Calculated properties

We ran r2SCAN on r2SCAN+rVV10 geometries on an F atom (bonded to 2 In of the surface) of reacted F2 (split into 2 × F (on In)) on clean bixbyite In2O3(111) surface (coverage 0.56 per nm²) (remark: other products may be lower) and found that its ground-state q_Bader(F) is -0.78 e, its F Bader charge (core-hole state, incl. hole charge) is -0.03 e and its adsorbate Bader electron gain in the core-hole state (overstates charge transfer) is 0.25.
When an F atom (bonded to Al of the surface) of reacted CF2 (split into CF (on Al and O) and F (on Al)) on amorphous Al2O3 surface at a coverage of 7.2 F atoms per nm² (coverage 0.90 per nm²) is calculated with r2SCAN on r2SCAN+rVV10 geometries (remark: one small patch, and a learned potential made the glass; the surface is metastable, as it has a lower form; other products may be lower), the ground-state q_Bader(F) is -0.85 e, the F Bader charge (core-hole state, incl. hole charge) is 0.00 e and the adsorbate Bader electron gain in the core-hole state (overstates charge transfer) is 0.17.
When F on O's site next to Li on Mg's site in MgO (Fm-3m) (charge 0, atom: F with 5 Mg at 2.12 to 2.19 Å and 1 Li at 2.34 Å, part of the defect) is calculated with r2SCAN, the F Bader charge q (ground state) is -0.93 e.
When an F atom (bonded to C; one of 2 alike) of intact adsorbed CHF3 on clean (-111)-oriented monoclinic HfO2 surface (coverage 0.76 per nm²) is calculated with r2SCAN on r2SCAN+rVV10 geometries, the ground-state q_Bader(F) is -0.67 e, the F Bader charge (core-hole state, incl. hole charge) is 0.08 e, the adsorbate Bader electron gain in the core-hole state (overstates charge transfer) is 0.10 and the range of initial-state F 1s core-level shifts among like atoms (max − min) is 0.19 eV.
We ran r2SCAN on r2SCAN+rVV10 geometries on an F atom (bonded to La of the surface; accepting 3 H bonds from O) of reacted HF (split into F (on La) and H (on O)) on hydroxylated hexagonal La2O3(0001), with 10.0 OH per nm² (coverage 0.83 per nm²) (remark: one of several forms of this termination; the surface is metastable, as it has a lower form; other products may be lower) and found that its ground-state q_Bader(F) is -0.82 e.
When the V_Ni–F complex in nickel disilicide (Fm-3m, No. 225) (F next to 2 Si, one Si atom moved from its own site to a site of Ni) is calculated with r2SCAN, the F Bader charge is -0.97 e and the QTAIM atomic basin volume of F is 10.7 Å³.
When an F atom (bonded to W, and to Ta of the surface; F-W 2.02 Å, F-surface Ta 2.33 Å) of intact adsorbed WF6 on clean, distorted cubic TaN(100) surface (coverage 0.65 per nm²) is calculated with r2SCAN on r2SCAN+rVV10 geometries (remark: the thin slab distorts; the surface is metastable, as it has a lower form; a lower magnetic state wasn't used; a bond of the surface opens), the ground-state q_Bader(F) is -0.69 e, the F Bader charge (core-hole state, incl. hole charge) is -0.02 e and the adsorbate Bader electron gain in the core-hole state (overstates charge transfer) is 0.57.
When the Sc-F pair (Sc(Si)–F(i)) in 4H-silicon carbide (4H polytype, charge 0, on the C site with 4 Si at 1.89 Å and the Si site with 4 C at 1.88 to 1.89 Å, atom: F with 1 C at 1.43 Å and 1 Sc at 1.87 Å, part of the defect) is calculated with r2SCAN, the F Bader charge q (ground state) is -0.72 e.
When an F atom (in F5W; bonded to W; F-W 1.88 Å; one of 4 alike) of the adsorbed product of the step S-H* + WF6 → S-WF5* + HF on Ge(100)(2×1) with 0.5 ML SH and 0.5 ML H paired on each dimer, with SH confined to one side of the row (coverage 0.78 per nm²) is calculated with r2SCAN on r2SCAN+rVV10 geometries (remark: the product may have lower forms), the ground-state q_Bader(F) is -0.65 e and the range of initial-state F 1s core-level shifts among like atoms (max − min) is 0.14 eV.